Formula  Symmetry  Case  Theory  Remark  Result  experiment
GaAs(110) (F-43m)/BaSrTi2O6(100) (I4mm) [perovskite (110)] heterostructure  -  -  r²SCAN+rVV10 with HSE06 band edges  -  valence offset (film less substrate) 3.03 eV; conduction offset (film less substrate) 1.04 eV  -
KCl(110) (Fm-3m)/LaAlO3(110) (Pm-3m) heterostructure  -  -  r²SCAN+rVV10 with HSE06 band edges  -  valence offset (film less substrate) -1.47 eV; conduction offset (film less substrate) 0.257 eV  -
MgO(100) (Fm-3m)/InN(11-20) (P63mc) heterostructure  -  -  r²SCAN+rVV10 with HSE06 band edges  -  valence offset (film less substrate) -0.943 eV; conduction offset (film less substrate) 5.07 eV  the interface of MgO with InN: valence band offset 1.59 eV (in size, MgO(111) on InN, photoemission), conduction band offset 5.54 eV (in size, MgO(111) on InN, photoemission)
PdTe(10-10) (P63/mmc)/La2SiO5(010) (P21/c)  -  -  r²SCAN+rVV10 with HSE06 band edges  this method failed a lab check: a barrier's change between two metals on one substrate  electron barrier 3.64 eV; hole barrier 2.60 eV  -
interface between Re(0001) and MgWO4(010) (wolframite structure)  -  -  r²SCAN+rVV10 with HSE06 band edges  -  electron barrier 0.706 eV  -
film of B2O3(01-11) (P3121) on PbSe(100) (Fm-3m)  -  -  r²SCAN+rVV10  -  work of separation 0.315 J/m²; shortest distance across 2.94 Å; interface dipole -0.0699 eV  -
RuO2(110)/ML GaS contact  -  -  r²SCAN+rVV10  -  unrelaxed work of separation 0.345 J/m²; spacing 2.43 Å; work function of the contact 5.48 eV; change of vacuum level on adding the sheet -0.0794 eV  -
I41/amd TiO2(112) on P63mc GaN(11-20)  -  -  r²SCAN+rVV10 with HSE06 band edges  -  valence offset (film less substrate) -1.28 eV; conduction offset (film less substrate) -0.890 eV  the interface of GaN with TiO2: valence band offset 0.09 eV (GaN's edge is the higher, oxidised Ti film, XPS), conduction band offset 0.34 eV (GaN's edge is the higher, oxidised Ti film, XPS)
Pt(100) (Fm-3m)/LaCuOSe(102) (P4/nmm)  -  -  r²SCAN+rVV10 with HSE06 band edges  this method failed a lab check: a barrier's change between two metals on one substrate  electron barrier 1.92 eV; hole barrier 0.700 eV  -
HoCoNi2Be2  Cmmm  (110) surface  r2SCAN  -  surface energy 2.2 J/m2  -
HgGe2O5  C2/c  -  r2SCAN  -  density 7.54 g/cm³; energy above competing phases 40 meV/atom; cohesive energy 4.23 eV/atom  -
film of CdTe(110) (F-43m) on InI(010) (Cmcm)  -  -  r²SCAN+rVV10  -  work of separation 0.230 J/m²; shortest distance across 2.95 Å; interface dipole 0.476 eV  -